Computed values

crystal & space group & system & functional & remark & result & experiment \\
\hline
LaNiBN & No. 129 & - & DFT (r2SCAN) & - & length of lattice vector a 3.742 Å; unit-cell parameter c 7.414 Å & a = 3.725 Å (tetragonal) \\
bare TiN(100) & - & reaction C5H13O2Si* + H2 → C5H14O2Si + H* at a full inhibitor layer of trimethoxy(propyl)silane (bound by Si(nPr)(OMe)3 → SiC5H13O2* + CH3O*; 1.7 per nm²), 1.78 nm² cell, gas at 10 Pa & transition-state theory on optB88-vdW//r²SCAN+rVV10 & r2SCAN+rVV10 missed its lab check on layers' densities and losses; a higher saddle may lie on the way & log10 of the reactive sticking coefficient at 250 °C -16.5 & - \\
Co + Ru system (two neutral atoms in free space) & - & lowest-lying state found, unrestricted orbitals & scalar-relativistic r²SCAN & - & number of spin-up minus spin-down electrons with the atoms 0.7 Å apart 3; number of spin-up minus spin-down electrons with the atoms 0.8 Å apart 3; number of spin-up minus spin-down electrons with the atoms 0.9 Å apart 3; number of spin-up minus spin-down electrons with the atoms 1 Å apart 1; number of spin-up minus spin-down electrons with the atoms 1.1 Å apart 1; number of spin-up minus spin-down electrons with the atoms 1.2 Å apart 1 & - \\
amorphous SiO2 with 4.1 OH per nm² & - & reaction O-H* + Ru(acac)3 → O-Ru(acac)2* + Hacac (Ru(acac)3 = tris(acetylacetonato)ruthenium) at a full inhibitor layer of (dimethylamino)trimethylsilane (bound by SiMe3(NMe2) + H* → SiC3H9* + C2H7N; 2.8 per nm²), 1.45 nm² cell, gas at 10 Pa & transition-state theory on HSE06-D3(BJ)//r²SCAN+rVV10 & not checked against measurements; crowded by its periodic images; from a constrained structure, not a true saddle; one patch of a glass that a learned potential made; the final products' energy is unknown; the slab has a lower form; with estimated vibrations & log10 of the site-normalized net reaction rate in s⁻¹ at 150 °C, with competing channels neglected -42.6; log10 of the site-normalized net reaction rate in s⁻¹ at 250 °C, with competing channels neglected -35.4; log10 of the site-normalized net reaction rate in s⁻¹ at 350 °C, with competing channels neglected -30.5 & - \\
AlClF* → AlF* + Cl* on Al/Rh-terminated RhAl(110) & - & - & rev-vdW-DF2 & - & breaking Al-Cl bond distance at the TS 2.68 Å; magnitude of the imaginary frequency at the transition state in the rigid-slab approximation 90 cm-1; net Bader charge on the adsorbate in the activated complex 0.30 e; ΔZPE‡ (forward) -0.02 eV & - \\
Ti + Ru system (two neutral atoms in free space) & - & lowest electronic state found, positive when Ru carries the partial positive charge & scalar-relativistic r²SCAN & - & dipole moment at R = 1.2 Å -2.87 D; dipole moment at R = 1.3 Å -2.14 D; dipole moment at R = 1.4 Å -1.72 D; dipole moment at R = 1.5 Å -1.50 D; dipole moment at R = 1.6 Å -1.38 D & - \\
alpha-Al2O3 & - & vacancy on the O sublattice (V_O), charge +1, spin 1/2, about C2 symmetry, nucleus: O with 4 Al at 1.84 to 1.99 Å, 1.84 Å from the atom with the most spin, mean of 2 alike & PBEsol on HSE06 geometries & - & ¹⁷O isotropic hyperfine coupling constant -9.30 MHz; ¹⁷O dipolar hyperfine coupling T (A∥ = a_iso + 2T) -2.12 MHz; ¹⁷O quadrupolar coupling constant C_Q 2.38 MHz; net spin within the atom's Voronoi cell 0.015 electrons & - \\
SiHOC(CH3)(CHC(CH3)(O)) adsorbed on Cu(111) & - & - & rev-vdW-DF2 & this method missed its lab check & formation energy with CH4(g), H2O(g), SiH4(g) and H2(g) as reference species 4.37 eV & - \\
manganese substituted for nickel at the (110) twin boundary in MnP-structured NiSi & - & one solute per 0.68 nm² of boundary area & DFT (r2SCAN) & not checked against measurements & solute segregation energy to the energetically preferred site from a substitutional site in bulk NiSi (negative if bound) -0.14 eV & - \\
amorphous InGaZnO4 quenched at 3 K/ps & - & Ga atom (bonded to 4 O; 2.40 Å from the defect) at interstitial H (charge -1; as a hydroxyl; nearest metals Ga at 2.4 Å, Zn at 2.6 Å, Ga at 2.6 Å, In at 2.7 Å and In at 2.9 Å) & DFT (r2SCAN) & such values missed their lab check; a learned potential made the glass; metals trap two of the electrons, and in HSE06 such forms are almost never as stable as charge +1; includes a lasting rearrangement of the glass & ⁷¹Ga quadrupole coupling constant (C_Q) -10.6 MHz; EFG asymmetry parameter η 0.44 & - \\
zinc-blende GaP & F-43m & vacancy of Ga, charge -1, spin 1, about C3v symmetry, nucleus: Ga with 4 P at 2.34 to 2.37 Å, 2.34 Å from the atom with the most spin, mean of 3 alike & r²SCAN on HSE06 geometries & the isotropic part lacks core polarization; in a test radical the isotropic part was over 25% off the all-electron value & A_iso(⁶⁹Ga) -21.1 MHz; dipolar hyperfine coupling T(⁶⁹Ga) (A∥ = A_iso + 2T) 0.70 MHz & - \\
monoclinic (P21/c) ZrO2 with Y on 12.5% and Ti on 6.25% of cation sites and compensating vacancies on 3.12% of O sites & - & no applied stress, one SQS realization with cell contents Zr26Y4Ti2O62 & DFT (LDA) & not checked against measurements & shortest cell edge in the pseudocubic setting 5.124 Å; intermediate axis length of the pseudocubic unit cell 5.192 Å; largest pseudocubic lattice parameter 5.230 Å & - \\
near-surface outward diffusion of atomic H in the Si-terminated Mo3Si(110) slab & - & 1.5 H atoms/nm², from the most stable subsurface site within 2.15 Å of the surface to the most stable surface site, tunneling neglected & r²SCAN+rVV10 + harmonic transition-state theory on rescaled rev-vdW-DF2 geometries and vibrations & not checked against measurements & log₁₀ k (T = 200 °C, k in s⁻¹) 12.0; log₁₀ k (T = 300 °C, k in s⁻¹) 12.2; log₁₀ k (T = 400 °C, k in s⁻¹) 12.4 & - \\
interstitial O in amorphous In-Ga-Zn oxide (In:Ga:Zn = 5:1:6) & - & at a site where it rests at charge 0 as a peroxide ion, with O bonded to In at 2.17 Å, Zn at 2.21 Å, In at 2.55 Å, and O bonded to In at 2.13 Å, In at 2.38 Å, In at 2.41 Å, Fermi level at the conduction band minimum, against ½O2 & hybrid DFT (HSE06) & a learned potential made the glass; not checked against measurements, and a related check on crystals missed; a single hole may be bound too weakly; one site in one model & formation energy at charge -1 0.42 eV & - \\
amorphous In-Zn mixed oxide with a molar In-to-Zn ratio of 5:1 & - & In atom (bonded to 6 O; to 5 O without the defect; 3.30 Å from the defect) at an O vacancy holding one H (charge +1; as H on metal; the missing O was bonded to 3 In and 1 Zn; nearest metals In at 2.0 Å, Zn at 2.5 Å, In at 2.6 Å, In at 2.8 Å and In at 3.0 Å) & DFT (r2SCAN) & such values missed their lab check, which had only other elements; a learned potential made the glass; the sign means little, as η is near 1 & C_Q(¹¹⁵In) 230 MHz; EFG asymmetry parameter η 0.94 & - \\
amorphous TiO2 with 4.1×10¹⁴ OH/cm² & - & reaction Mo(MeCp)(CO)2(NO) → Mo(MeCp)(CO)(NO)* + CO (Mo(MeCp)(CO)2(NO) = dicarbonyl(methylcyclopentadienyl)(nitrosyl)molybdenum), 1.46 nm² surface unit cell, gas-phase pressure of 10 Pa & transition-state theory on rev-vdW-DF2//r²SCAN+rVV10 & this method missed its lab check on sticking probabilities; one patch of a glass that a learned potential made; with estimated vibrations & log10 of the site-normalized net reaction rate in s⁻¹ at 150 °C, with competing channels neglected -10.1; log10 of the site-normalized net reaction rate in s⁻¹ at 250 °C, with competing channels neglected -8.6; log10 of the site-normalized net reaction rate in s⁻¹ at 350 °C, with competing channels neglected -7.6; log10 of the site-normalized net reaction rate in s⁻¹ at 450 °C, with competing channels neglected -6.8 & - \\
the aqueous oxidation of the Si-Ge bond of Si(GeH3)F2-GeH3 (a cluster model of SiGe) by HO2⁻ & - & 3 further explicit waters, etchant at 1 mol/L, an alternative to the lowest path found, multistep oxidation & ωB97M-V/SMD//B3LYP-D4 & this method missed its lab check; rough, as a constrained structure stands in for a saddle; ωB97M-V's barriers for Ge and SiGe are far above those from measured etch rates & Δ‡G at 25 °C (greatest increase from the reactants or any preceding local minimum) 62.5 kJ/mol & - \\
Ru(0001) whose terrace holds 6.0 Cl atoms per nm² & - & etch step *RuCl2 + *Cl → RuCl3(g) (the Ru is an adatom, and takes Cl from the terrace), surface unit cell of 1.01 nm² & r²SCAN+rVV10 & - & q_Bader(Cl, reacting atom) at the TS -0.47 e & - \\
gas-phase DEA pathway of YCl3(OH2) with YCl3⁻ as the ionic fragment and H2O as the neutral fragment & - & - & B2GP-PLYP-D3(BJ)//ωB97X-D3(BJ) & not checked against measurements & 0 K thermochemical limit for the reaction -0.31 eV & - \\
monoclinic HfO2 & P21/c & Cr on Hf's site, net spin 3 μB at charge -1 and 4 μB at charge -2 & HISS & - & ΔQ (-1/-2) 5.80 amu^½ Å; max. atomic displacement, -1/-2 0.61 Å & - \\
Be + B system (two neutral atoms in free space) & - & state: lowest found, energy reference: free atoms & scalar-relativistic ωB97M-V & not checked against measurements & interaction energy ΔE_int at 1.2 Å 4.022 eV; interaction energy ΔE_int at 1.3 Å 1.978 eV; interaction energy ΔE_int at 1.4 Å 0.709 eV; interaction energy ΔE_int at 1.5 Å -0.009 eV & - \\
reaction Ti(CH3CH(CH3)O)(CH3C(CH3)O)* → Ti(CH3CH(CH3)O)* + CH3C(CH3)O* on Si-terminated C49-TiSi2(021) (axes a < c < b) & - & - & optB88-vdW//rev-vdW-DF2 & the same calculation in rev-vdW-DF2 missed its lab check; the surface itself rearranges & activation barrier relative to the adsorbed reactant 1.06 eV & - \\
CH3OH* → CH3O* + H* on Al/Ir-terminated IrAl(110) & - & - & optB88-vdW//rev-vdW-DF2 & the same calculation in rev-vdW-DF2 missed its lab check & activation barrier relative to the adsorbed reactant 0.46 eV; transition-state energy referenced to the vapour-phase reactant -0.37 eV & - \\
SiCl2 on unpassivated, bare W(110) & - & molecular adsorption, coverage 0.88 nm⁻² & r²SCAN+rVV10 & at best metastable, as a reacted form is lower in r2SCAN+rVV10 & surface deformation energy 0.15 eV; deformation energy of the adsorbate 0.19 eV; interaction energy of adsorbate and substrate frozen in their adsorbed geometries -3.91 eV; nonlocal dispersion contribution to the adsorption energy -0.46 eV; change in zero-point energy upon adsorption 0.04 eV; highest adsorbate harmonic frequency 445 cm-1 & - \\
gaseous FeCpMe(CO)⁺ & - & quartet, cation of: carbonyl(cyclopentadienyl)(methyl)iron & B2GP-PLYP-D3(BJ)//ωB97X-D3(BJ) & a ground state's spin is unsure; spin-contaminated & electronic energy of the S = 1/2 state relative to the S = 3/2 state -0.02 eV & - \\
otherwise H-covered 4H-SiC(0001) with bilayer steps & - & reaction Br* + H* → HBr(g) (recombinative desorption) at an atom of a step's edge and a top atom bonded to it (C-Br and Si-H), 2.62 nm² cell & RPBE//r²SCAN+rVV10 & not checked against measurements & energy of reaction to the separated products 1.22 eV & - \\
zinc-blende GaAs & No. 216 & N–vacancy defect pair (N_As–V_Ga), charge -2, spin 1/2, about C1 symmetry, nucleus: Ga with 4 As at 2.47 to 2.50 Å, 5.77 Å from the atom with the most spin & DD-PBE0 on HSE06 geometries & the isotropic part lacks core polarization & A_iso(⁶⁹Ga) 41.5 MHz; dipolar hyperfine coupling T(⁶⁹Ga) (A∥ = A_iso + 2T) 10.1 MHz & - \\
cyclo[CH(SiCl3)CHCHCHCH] on Si-terminated PtSi(011) (axes b < a < c) & - & - & detailed balance with unit sticking on optB88-vdW//rev-vdW-DF2 & the same calculation in rev-vdW-DF2 missed its lab check on binding energies & log10(k_des/s⁻¹) at 200 °C -3.4; log10(k_des/s⁻¹) at 300 °C 0.5; log10(k_des/s⁻¹) at 400 °C 3.2 & - \\
MoSi2 & I4/mmm & free-standing 0.78 nm thick (001) film, 6 atomic layers, both faces Si-terminated and cut 1.29 Å above the next Mo layer, with 9.7 Cl atoms/nm² adsorbed in an ordered layer on the top face, 300 K, current along [110] & PBEsol on rescaled r²SCAN geometries & not checked against measurements; the adsorbed atoms are so close that they probably repel and overlap & ballistic conductance per unit width at E − E_F = -0.2 eV 4.91 G₀/nm; ballistic conductance per unit width at E − E_F = -0.1 eV 4.85 G₀/nm; ballistic conductance per unit width at E − E_F = +0.1 eV 7.48 G₀/nm; ballistic conductance per unit width at E − E_F = +0.2 eV 5.32 G₀/nm & - \\
solid Ga(hmds)(C7H13N)H2 (C7H13N has SMILES C1CN2CCC1CC2) & - & molecular crystal, space group P21/c, 4 formula units per primitive cell & r²SCAN-D4//rev-vdW-DF2 & the same calculation in rev-vdW-DF2 missed its lab check on differences between like compounds & static sublimation energy without vibrational contributions 116.7 kJ/mol; subl. enthalpy (298 K, ΔE_static − 2RT approximation) 111.7 kJ/mol; D4 term of the sublimation energy excluding zero-point and thermal effects 76.8 kJ/mol & - \\
HfN & Fm-3m & randomly placed W atoms on Hf sites, 2.9 per 100 lattice sites, or 6% of the Hf sites & r²SCAN on PBEsol geometries & - & estimated relative weight of Hf states in the Fermi-level PDOS 73 %; estimated relative weight of N states in the Fermi-level PDOS 17 %; estimated relative weight of W states in the Fermi-level PDOS 10 % & - \\
Al(CH3)Cl2* → Al(CH3)Cl* + Cl* on the Al-terminated Al3Ti(110) surface & - & - & harmonic transition-state theory on rev-vdW-DF2 & this method missed its lab check on barriers & log10 of the forward rate coefficient in s⁻¹ at 200 °C 10.4; log10 of the forward rate coefficient in s⁻¹ at 300 °C 10.8; log10 of the forward rate coefficient in s⁻¹ at 400 °C 11.1; log10(k_rev/s⁻¹) at 300 °C, per site at unit coverages 12.3; log10 of the reactive sticking probability at 300 °C 0.0 & - \\